First-principles data

When the reaction Co(Me-amd)2(g) + Si2H6(g) → CoSi2(s) + 2 CH3NC(CH3)NCH2(g) + 4 H2(g) (Me-amd: N,N'-dimethylacetamidinate) is calculated with RPBE//rev-vdW-DF2 (remark: this method missed its lab check, putting depositions too far uphill), the electronic reaction energy is -0.05 eV, the reaction free energy with each gas at 1 bar (200 °C) is -2.59 eV, the reaction free energy with each gas at 1 bar (300 °C) is -3.02 eV and the reaction free energy with each gas at 1 bar (400 °C) is -3.47 eV.
We ran CCSD(T)//ωB97X-D3(BJ) on the gas-phase dissociative electron attachment e⁻ + Ti(O)H2 → TiH2 + O⁻ (remark: not checked against measurements; some of this molecule's thresholds have a large triples correction) and found that its thermochemical threshold energy at 0 K is 5.91 eV.
When polar orthorhombic (Pca21) Hf₀.₅Zr₀.₅O₂ with Ge on 6.25% of the cation sites ((001)-oriented film at -2% epitaxial strain, biaxial, one Hf₁₅Zr₁₅Ge₂O₆₄ special quasirandom structure, uniform switching through the t-phase) is calculated with r²SCAN (remark: the same calculation in r2SCAN+rVV10 missed its lab check; real films switch at far lower fields), the intrinsic coercive field from the path's steepest slope (forward) is 9.3 MV/cm and the intrinsic coercive field from the path's steepest slope (backward) is 10.9 MV/cm.
When CH₃C(CH)CC(CH₂)CH₃* + O* -> CH₃C(CH)CC(CH)CH₃* + OH* on Ru (101̄1) is calculated with harmonic transition-state theory on RPBE//rev-vdW-DF2, the log10 of the forward rate constant in s⁻¹ (200 °C, per site at unit coverages) is -1.2, the log10 of the forward rate constant in s⁻¹ (300 °C, per site at unit coverages) is 1.4, the log10 of the forward rate constant in s⁻¹ (400 °C, per site at unit coverages) is 3.2 and the log10 of the backward rate constant in s⁻¹ (300 °C, per site at unit coverages) is 2.8.
When bis(ethylbenzene)molybdenum adsorbed on a full inhibitor layer of butylphosphonic acid (bound by BuPO3H2 + OH* → PC4H10O3* + H2O; 3.4 per nm²), less one molecule per cell, on amorphous SiO₂ surface with an OH density of 4.1 nm⁻² (simulation cell cross-section 1.45 nm²) is calculated with HSE06-D3(BJ)//r2SCAN+rVV10 (remark: not checked against measurements; a better pose may have been missed; one patch of a glass that a learned potential made; the slab has a lower form), the molecular adsorption energy (negative if bound) is -0.83 eV.
We ran r2SCAN+rVV10 on atomic Cl adsorbed on W(110), with half a layer of O in threefold hollows (2×1) (adsorbate density 0.88 nm^-2) and found that its net Bader charge on the adsorbate is -0.55 e, its work function change on adsorption is 0.00 eV and its magnitude of the adsorbate's Hirshfeld spin moment is 0.00 μB.
When the reaction of gaseous NbCl₅ with 13/8 Si₂H₆(g) to give solid NbSi₂, 5/4 SiCl₄(g) and 39/8 H₂(g) is calculated with optB88-vdW//rev-vdW-DF2 (remark: this method missed its lab check, putting depositions too far uphill), the electronic reaction energy is -2.03 eV, the reaction free energy with each gas at 1 bar (200 °C) is -3.69 eV, the reaction free energy with each gas at 1 bar (300 °C) is -4.00 eV and the reaction free energy with each gas at 1 bar (400 °C) is -4.31 eV.
We ran r2SCAN+rVV10 on initially bare amorphous InGaZnO4, after replacing 7.7 O per nm² by 2 F each (1.16 nm² cell) (remark: a rebuilt layer, which a real surface needn't reach; from a provisional projection; one patch of a glass that a learned potential made) and found that its mean ICOHP of the intact back bonds to O before the modification (surface Ga bonded to 1 F of the added atoms) is -5.64 eV and its mean ICOHP of the intact back bonds to O after the modification (surface Ga bonded to 1 F of the added atoms) is -5.58 eV.